Computed values

Mg2TeSe (R3m) by HSE06 -> calculated smallest direct band-gap energy Eg,dir 2.63 eV
Sc4ZnAl3 (Im-3m) by r2SCAN -> net spin moment 0.0 μ_B/atom
CaMg14ZnO16 (I4/mmm) by HSE06 -> mass per unit volume 3.79 g/cm^3, energy relative to competing phases 39 meV per atom
Zn3Ti2O7 (Cmc21) by r2SCAN+rVV10 -> mass per unit volume 5.54 g/cm^3, energy relative to competing phases 56 meV per atom, cohesion energy 5.36 eV per atom
Co3P (I-4) by r2SCAN -> calculated band gap 0.0 eV
Heusler-type trimanganese silicide, (331)-oriented surface by r2SCAN (remark: perhaps lowered by a distortion) -> surface formation energy 1.8 J m⁻²
Mg3Fe2O7 (Cmc21), element: Mg by harmonic phonons (r2SCAN+U, with PBEsol+U's Born charges) -> lowest ω_opt(Γ) (r2SCAN+U, < 0 if imaginary) 96 1/cm, ω_max(Γ) (r2SCAN+U, no LO-TO splitting) 657 1/cm, lowest phonon frequency at cell-doubling wave vectors (r2SCAN+U, negative if imaginary) 71 1/cm, wavenumber of the largest imaginary mode at the r²SCAN+U level (written as negative, 0 if absent) 0 1/cm, maximum phonon frequency (r2SCAN+U) 702 1/cm, r²SCAN+U mean phonon frequency ⟨ω⟩ 374 1/cm
CdSe (cadmium(II) selenide) (P3221) by strained cells' stresses (r2SCAN+rVV10) -> input longitudinal modulus for the AMSET calculation 41 GPa
Co7Ni3 (Amm2) by r2SCAN, from the optical spectrum -> Drude plasma energy ħω_p 6.91 eV
Sr2Ca2Bi2O (I4/mmm), (001)-oriented surface by r2SCAN -> ionization energy 3.2 eV
MnIrCl6 (C2) by r2SCAN -> TDDFT absorption depth at 30.4 nm 75.4 nm, TDDFT absorption depth at 58.4 nm 9.3 nm, TD-DFT reflectivity R at λ = 30.4 nm 0.40 %, TD-DFT reflectivity R at λ = 58.4 nm 11.7 %
SrGe(PO4)2 (C2/m) by r2SCAN -> calculated band gap 5.3 eV